First-principles data

Mg2HgF6 (P42/mnm) was studied in DFT-r2SCAN, where its bulk elastic modulus equals 95 GPa.